Computed values

| crystal | case | theory | remark | result |
|---|---|---|---|---|
| Ni(PF3)4* → Ni(PF3)3* + PF3* on Ni/Si-terminated NiSi(111) with 13.0 Si/nm² preadsorbed | cell cross-section 1.54 nm^2 | RPBE//rev-vdW-DF2 | this method puts whole depositions too far uphill; the search may have missed a lower arrangement of the layer | ΔE_r (each adsorbed species calculated separately) 0.26 eV |
| Ru(0001) with one hcp-bound O atom per four top-layer Ru atoms (2×2 periodicity) | surface Ru atom (bonded to 9 Ru, and to O of the adsorbate; 1.1 Å below the adsorbate-free surface's top heavy atom) beside intact adsorbed MoOCl4, θ = 0.99 nm⁻² | r2SCAN ΔSCF on r2SCAN+rVV10 geometries | its lab check passed, but had no case like this; at best metastable, as a reacted form is lower | binding energy E_b of the ruthenium 3d5/2 level with respect to the Fermi energy after calibration to one experimental line 279.66 eV; ruthenium 3d5/2 core-electron binding energy shift (ΔCEBE) from the same level in the substrate -0.33 eV; Ru 3d5/2 initial-state shift vs. the substrate line -0.28 eV; final-state component of the Ru 3d5/2 CLS (referenced to the substrate line) -0.05 eV |
| amorphous SiO2 (4.1 OH/nm²) | etch step (*O)SiF3 + HCl(g) → *OH + SiClF3(g) (HCl breaking the last Si-O back bond; once the site has reacted with 1 HF), four-coordinate silicon site, initial bond distances 1.56, 1.57 and 1.57 Å to fluorine and 1.59 Å to oxygen, 1.45 nm² cell | ωB97M-V//r2SCAN+rVV10 | r2SCAN+rVV10 missed its lab check on barriers; one patch of a glass that a learned potential made; one site of one small amorphous model; the surface is metastable, as it has a lower form | activation energy from the adsorbed state 1.36 eV; apparent activation barrier relative to the separated reactants 1.09 eV; energy barrier of the back reaction from the adsorbed products 1.01 eV |
| aqueous conversion of [BiCl3(H2O)3] (octahedral, singlet) to [BiCl3(H2O)2] (square pyramidal, singlet) | water in the balanced reaction taken as liquid | LC-ωPBE-D3(BJ)/SMD//B3LYP-D4 with no outer waters | not checked against measurements | ΔG⦵ at 25 °C -12.9 kJ/mol |
| gaseous RuBr⁻ | quintet, anion of: ruthenium monobromide | PBE0-D3(BJ)//ωB97X-D3(BJ) | the triplet is spin-contaminated, so the true gap may differ much | E_el(S = 1) − E_el(S = 2) 0.31 eV |
| reaction Mo(C6H6)2* + O* → Mo(cyclo[CCHCHCHCHCH])(C6H6)* + OH* on Mo(321) | - | harmonic transition-state theory on optB88-vdW//rev-vdW-DF2 | the same calculation in rev-vdW-DF2 missed its lab check on barriers | log10 of the forward reaction rate per site in s⁻¹ at unit coverages and 200 °C -6.6; log10 of the forward reaction rate per site in s⁻¹ at unit coverages and 300 °C -3.4; log10 of the forward reaction rate per site in s⁻¹ at unit coverages and 400 °C -1.1; log10(k_rev/s⁻¹) at 300 °C, per site at unit coverages -7.0 |
| hydrogen-passivated Si0.5Ge0.5(100)-(2×1) surface with a single H on every dimer atom | reaction Si-H* + PCl3 → Si-Cl* + PHCl2, 1.22 nm² slab cell, gas phase at 10 Pa | transition-state theory on optB88-vdW//r2SCAN+rVV10 | r2SCAN+rVV10 missed its lab check on sticking probabilities; one random arrangement of the alloy; the saddle covers only part of the step; with estimated vibrations | log10 of the first-order rate constant for reaction of the adsorbed species, in s⁻¹, at 250 °C 0.8 |
| vacant O site near the boundary between non-crystalline Al2O3 and non-crystalline InGa3Zn2O8 | z = 0.8 Å into a-InGa3Zn2O8 (z = 0 at interface 2), bonding neighbors: 1 Al, 2 Ga | TASK | one site in one model; one charge is only metastable; the glass itself may hold the carrier; a lower structure may be missing; the same calculation in HSE06 missed its lab check | +2/0 trap level above the valence band edge of amorphous InGa3Zn2O8 2.90 eV |